Simulation summary

compound	space group	system	theory	remark	directionally averaged hole effective mass (harmonic mean) [mₑ]
Sn₂KCsP₂	No. 156	2 + 2 superlattice	LDA	-	0.300
Ge2TeS3	C2	-	optB88-vdW	doubtful	1.467
2H-CuScO2	P63/mmc	-	r2SCAN	doubtful	5.204
Hf₂HgZnO₆	No. 155	1 + 1 superlattice	mBJ	-	1.849